formula, symmetry, system, method, remark, result
klockmannite CuSe, -, uniaxially strained by +0.8% along [0001], MS2, -, DOS near EF (about ±0.4 eV) 0.332 states/eV per atom
CoCuTe4, "P21/c, monoclinic", (001) plane strained biaxially by +3%, GGA-PBEsol, -, DOS near EF (about ±0.4 eV) 0.441 states/eV per atom; energy difference ΔE with respect to the unstrained lattice 18.27 meV atom⁻¹; direction-averaged in-plane stress σip (positive for tension) 4.385 GPa
PtSn4, Ccce, -, r²SCAN, -, DOS near EF (about ±0.4 eV) 0.324 states/eV per atom
Ag5AsInO6, "P312, trigonal", (0001) plane strained biaxially by +1.5%, LDA, -, DOS near EF (about ±0.4 eV) 0.133 states/eV per atom
S7SeTaW3, "P3m1, trigonal", -, rev-vdW-DF2, -, DOS near EF (about ±0.4 eV) 0.179 states/eV per atom
N6Nb4TaZr, "P3m1, trigonal", (0001) plane strained biaxially by -0.75%, GGA-PBEsol, -, DOS near EF (about ±0.4 eV) 0.240 states/eV per atom; energy difference ΔE with respect to the unstrained lattice 2.912 meV atom⁻¹; direction-averaged in-plane stress σip (positive for tension) -5.622 GPa
NbGaBi, Cc, -, SCAN, -, DOS near EF (about ±0.4 eV) 0.529 states/eV per atom
CsO6W2, "Fd-3m, cubic", "ε_biax = +2% in the (001) plane, all other strains zero", PW91, -, DOS near EF (about ±0.4 eV) 0.504 states/eV per atom
AgIn5S8, "F-43m, cubic", (001) plane strained biaxially by +1%, PW91, doubtful, DOS near EF (about ±0.4 eV) 0.051 states/eV per atom
S2V, "Pa-3, cubic", (001) plane strained biaxially by +2%, GGA-PBEsol, doubtful, DOS near EF (about ±0.4 eV) 0.926 states/eV per atom; electron spin polarization in an energy window around EF 53.15 %
Nb3S8W, "P-6m2, hexagonal", (0001) plane strained biaxially by -1%, r²SCAN, doubtful, DOS near EF (about ±0.4 eV) 0.495 states/eV per atom
ordered SnMoS0.5Se3.5, "P3m1, trigonal", (11-20) plane strained biaxially by +0.8%, rev-vdW-DF2, -, DOS near EF (about ±0.4 eV) 0.389 states/eV per atom; energy difference ΔE with respect to the unstrained lattice 0.677 meV atom⁻¹; direction-averaged in-plane stress σip (positive for tension) 0.619 GPa
CoFePt6, "I4/mmm, tetragonal", -, r²SCAN, -, DOS near EF (about ±0.4 eV) 0.795 states/eV per atom; max. atomic spin moment ms 3.546 μ_B
TaRe3S4Te4, R3m, -, r2SCAN+SOC, -, DOS near EF (about ±0.4 eV) 0.380 states/eV per atom
MoNbSe8W2, "P-6m2, hexagonal", -, GGA-PBE, -, DOS near EF (about ±0.4 eV) 0.217 states/eV per atom
NbAl5, P6322, +1.6% uniaxial strain along [0001], optB88-vdW, "doubtful: the average over energy may be far from the value at the Fermi level itself, and can even change the other way", DOS near EF (about ±0.4 eV) 0.511 states/eV per atom